DFT results

## interstitial F atom just below the stepped (321) surface of molybdenum, the most weakly bound atom of an adsorbed layer of 10.8 F atoms/nm² (6 per cell), with the others left on the surface, most stable site 2.15 to 4.3 Å deep
RPBE on rescaled rev-vdW-DF2 geometries results
remark: the same calculation in rev-vdW-DF2 missed its lab check on pure metals
energy relative to adsorbed F: 5.25 eV